Q: What does DFT (r2SCAN) give for As2S3 [P21/c] (remark: the doped crystal may be unstable)?
A: The EPC constant λ at an n-type doping level of 0.05 electrons/atom (r2SCAN) is 1.98, the r2SCAN logarithmically averaged phonon energy ħω_log with 0.05 added electrons per atom is 9.2 meV, the anisotropic T<sub>c</sub> at a doping of 0.05 electrons per atom (r2SCAN) is 19.0 K and the r2SCAN-calculated critical temperature for superconductivity at an electron doping level of 0.05 per atom is 19.1 K.

Task: estimate the hybrid DFT (HSE06) result for Sc<sub>2</sub>Ba<sub>2</sub>O<sub>5</sub> [Ima2] (temperature: 300).
Answer: lattice thermal conductivity along the c axis at room temperature (BTE, HSE06) 3.37 W/(m K)

Task: estimate the DFT (r2SCAN) result for PbAgY [P-62m].
Answer: V/N 24.6 Å³ per atom

Task: estimate the Boltzmann equation in r²SCAN+U result for WMn<sub>3</sub>O<sub>6</sub> [R-3] (remark: without scattering by spins).
Answer: ratio of maximum to minimum directional lattice thermal conductivity at room temperature from the Boltzmann transport equation with r2SCAN+U 1.15, smallest principal value of the lattice thermal conductivity tensor at room temperature from the Boltzmann transport equation with r²SCAN+U 1.86 W/(m K) and average lattice thermal conductivity at room temperature (r2SCAN+U) 2.10 W/(m K)

Q: What does DFT (r2SCAN) give for the (001) surface of Fe3CoAl4 [P4/mmm]?
A: The surface energy γ is 2.66 J m-2.

Task: estimate the DD-RSH-CAM result for K2NiF4-type calcium orthosilicate.
Answer: computed minimum direct energy gap less the fundamental gap with the dielectric-dependent range-separated hybrid DD-RSH-CAM 0.80 eV

Q: What does DFT (r2SCAN) give for SnLa<sub>2</sub>O [Cmcm]?
A: The ΔH<sub>f</sub> is -2.07 eV/atom.

Task: estimate the Boltzmann equation in r²SCAN+rVV10, with S's mass set to 204.2 result for germanium disulphide [Ibam] (temperature: 300, mass of: S, mass: 204.2).
Answer: κ<sub>l</sub>,avg (300 K, BTE, r2SCAN, mass of one element modified) 3.83 W/(m K), maximum directional κ<sub>L</sub> at room temperature from the r2SCAN phonon Boltzmann transport equation with one element's mass modified 10.61 W/(m K), lowest directional κ<sub>L</sub> at room temperature (r2SCAN, phonon BTE, mass of one element altered) 0.39 W/(m K), κ<sub>lat</sub> anisotropy ratio (max/min) at room temperature from the r2SCAN phonon BTE with mass substitution on a single element 27.41, mean phonon thermal conductivity of the isotopically pure crystal at room temperature from the Boltzmann transport equation in r2SCAN, with the mass of one element altered 4.04 W/(m K) and mean fractional linewidth ⟨Γ/ω⟩ at room temperature from the phonon BTE (r2SCAN, one element assigned a different mass) 1.95 %

Q: What does hybrid DFT (HSE06) give for orthorhombic calcium hafnium oxide?
A: The computed direct band gap is 6.15 eV and the computed band gap in the presence of spin-orbit coupling is 6.09 eV.

Task: estimate the r²SCAN+rVV10 result for ZnHf<sub>3</sub>O [Cmcm].
Answer: theoretical density 12.79 g/cc, E<sub>hull</sub> (compound itself excluded from the hull) 32 meV per atom, E<sub>coh</sub> 6.18 eV/atom and DOS at the Fermi level 0.51 per eV per atom

Q: What does r²SCAN+rVV10 give for a (100) slab of Cu<sub>8</sub>Si [I4/mmm]?
A: The surface energy γ is 2.02 J m-2.

Task: estimate the DFT (r2SCAN) result for a (010) slab of rubidium bichromate [C2/c] (treated as non-magnetic).
Answer: surface energy γ 0.18 J m-2

Task: estimate the r²SCAN+rVV10 result for SnSc<sub>2</sub>Te<sub>4</sub> [C2/m].
Answer: computed bandgap energy 0.09 eV

Task: estimate the DFT (r2SCAN) result for Fe<sub>3</sub>Zr<sub>2</sub>Si [P6<sub>3</sub>/mmc].
Answer: intermediate principal plasma energy normalized to the largest 0.69, fraction of incident solar radiation absorbed by a flat surface 41 %, T<sub>vis</sub> (daylight, 10 nm thick film) 18 %, −ε<sub>1</sub>/ε<sub>2</sub> at 633 nm 0.01, reflectance R at λ = 633 nm 60 % and ΔR between polarizations at 633 nm 1 points

Q: What does DFT (r2SCAN) give for NbHfC<sub>2</sub> [R-3m]?
A: The theoretical density is 10.38 g/cc, the E<sub>hull</sub> (compound itself excluded from the hull) is -6 meV per atom, the E<sub>coh</sub> is 7.90 eV/atom and the DOS at the Fermi level is 0.31 per eV per atom.

Task: estimate the r²SCAN, from the elastic constants result for orthorhombic perovskite samarium scandium oxide.
Answer: polycrystalline P-wave velocity V<sub>P</sub> 6.82 km s⁻¹, v<sub>t</sub> (polycrystal) 3.75 km s⁻¹ and elastic Debye temperature 532 K